DFT results

compound  space group  system  theory  result  experiment
AlScN₂  P4/mmm  -  DFT (r2SCAN)  unit-cell edge length a 3.045 Å; cell length c 4.319 Å; ρ_calc 4.146 g/cm^3; average nearest-neighbor distance 2.153 Å; shortest interatomic distance 2.153 Å  -
ferroelectric lithium metatantalate  -  W_{Ta} center, 1/8 substitution  DFT (PBEsol)  unit-cell edge length a 5.148 Å; cell length c 13.75 Å; avg. dopant–NN distance (6 neighbors) 1.947 Å; relative change in volume per atom -0.060 %  -
zinc rhodate spinel  -  -  DFT (PBE)  unit-cell edge length a 8.617 Å; ρ_calc 6.959 g/cm^3; average nearest-neighbor distance 2.039 Å; mean separation ⟨d⟩ between zinc and its 4 closest neighbors 2.029 Å  a = 8.52 Å (spinel)
LaI3  R-3  -  PBE+D3(BJ)  unit-cell edge length a 7.849 Å; cell length c 20.75 Å; ρ_calc 4.676 g/cm^3; average nearest-neighbor distance 3.159 Å; mean separation ⟨d⟩ between lanthanum and its 6 closest neighbors 3.160 Å  LaI3 (orthorhombic, Cmcm): density 5.6 g/cm³ (298 K)
Tl₅Th₃  Cmcm  Sn_{Tl} center (site 2 of 3), 1/20 substitution  DFT (r2SCAN)  unit-cell edge length a 10.38 Å; cell length b 8.383 Å; cell length c 10.46 Å; avg. dopant–NN distance (10 neighbors) 3.305 Å; relative change in volume per atom -0.140 %  -
HfSeS  Cm  Sb substituting for Se (site 1 of 2), 11.1% Sb  PBE+D3(BJ)  unit-cell edge length a 6.339 Å; cell length b 10.98 Å; cell length c 5.970 Å; avg. dopant–NN distance (3 neighbors) 2.879 Å; relative change in volume per atom -0.038 %  -
AgLi₂Cl₃  Immm  -  DFT (PBEsol)  unit-cell edge length a 3.672 Å; cell length b 5.237 Å; cell length c 11.19 Å  -
rutile vanadium(IV) oxide  P4₂/mnm  Cl_{O} center, 1/16 substitution  DFT (PBEsol)  unit-cell edge length a 4.606 Å; cell length c 2.849 Å; avg. dopant–NN distance (3 neighbors) 2.333 Å; relative change in volume per atom 4.456 %  -